Compound	Symmetry	System	Method	Result	experiment
Al4Pt3	C2/m, No. 12	-	DFT (PBE)	density of states within about 0.2 eV of the Fermi level 0.387 states/eV per atom	-
AgCl2Na	P-3m1, No. 164	-	r2SCAN meta-GGA	energy relative to the P3m1 order -2.728 meV/atom	-
Sn2SSe	-	sheet, on the lattice of Ge2SSe	DFT (PBE)	mean electron effective mass 1.40 electron masses	-
ScAlO3	Cm	-1.6% uniaxial strain along [100]	r2SCAN meta-GGA	computed smallest direct gap 3.658 eV	-
Ag3Hg	Pm-3m, No. 221	constrained to the Ti3Hg lattice	PET-OMAD-S (machine-learned potential)	bulk modulus 124 GPa	-
Ru3Co4Ni	Amm2	-	rSCAN	density of states within about 0.2 eV of the Fermi level 0.860 states/eV per atom; spin polarisation near the Fermi level 3.68 %; largest spin moment on one atom 1.819 μB	-
half-Heusler CoNbSb	-	biaxial ε∥ = +1.6%, (001) plane	DFT (PBEsol)	density 8.681 g/cm³; mean distance to the nearest neighbour 2.572 Å; shortest distance from Co to its first shell of neighbours 2.572 Å; longest distance from Co to its first shell of neighbours 2.572 Å; strain normal to the (001) plane -1.207 %	unstrained CoNbSb (half-Heusler, F-43m): density = 8.866 g/cm³ (polycrystal, from lattice constant, hot pressed at 1100 C, X-ray density)
InGa2Al2P5	R3m	-	DFT (PBEsol)	formation energy -0.41 eV per atom	-
NbSSe	P-6m2, No. 187	under uniaxial strain of -1.5% in the [0001] direction	DFT-LDA	volume 18.9 Å³ per atom	-
K5NaSe3	P-62m, No. 189	-	DFT (PBE)	lattice constant a 9.012 Å; lattice constant c 4.825 Å; density 2.228 g/cm³; mean distance to the nearest neighbour 3.098 Å; shortest distance from Na to its first shell of neighbours 2.748 Å; longest distance from Na to its first shell of neighbours 2.748 Å	-
HfO3Sr	Imma, No. 74	biaxial ε∥ = -3%, (001) plane	WC	mean electron effective mass 0.55 electron masses	-
simple cubic Bi	Pm-3m, No. 221	-	r2SCAN+rVV10	density of states within about 0.2 eV of the Fermi level 0.526 states/eV per atom; mean Fermi velocity 17.84 10⁵ m/s	-